[rev-vdW-DF2] (CH3)2NNH2 adsorbed on Ru(0001) precovered with 1.9 chd per nm², 1.59 nm² cell, chd: 1,3-cyclohexadiene: shortest adsorbate-to-substrate N–Ru bond distance = 2.20 angstrom, d_max(C-N) within the adsorbate = 1.48 angstrom, N–N bond distance in the adsorbate = 1.48 angstrom